PET-OMat-S (machine-learned potential) predicts that Cd2HgSe2Te in Cm has a lowest ω<sub>opt</sub>(Γ) (< 0 if imaginary) of 25.11 cm-1.

r2SCAN meta-GGA predicts that CuMn<sub>2</sub>Sn<sub>2</sub> in P2/c has a unit-cell edge length a of 4.334 Å, a b of 7.607 Å and a length of lattice vector c of 5.389 Å.

HSE06 hybrid DFT predicts that Li<sub>4</sub>Sr<sub>3</sub>Si<sub>2</sub>N<sub>6</sub> in C2/m has a theoretical largest gap near E<sub>F</sub> of 3.215 eV and a theoretical energy separation between the highest filled and lowest empty states of 3.215 eV.

HSEsol predicts that the (111) surface of L12 PtNi<sub>3</sub> (d<sub>slab</sub> = 6.2 Å) has a magnetic moment of 0.81 μ_B/atom.